r²SCAN+rVV10 predicts that an I atom (bonded to Si, and to Ga of the surface; one of 2 alike) of intact adsorbed SiH2I2 on clean GaN(101̄0) surface (coverage 1.01 per nm²) (remark: at best metastable, as a reacted form is lower) has an I-Si bond distance of 2.46 Å, an I(adsorbate)-Ga(surface) bond distance of 3.00 Å and a height along the surface normal, measured from the adsorbate-free slab's topmost heavy atom of 2.6 Å.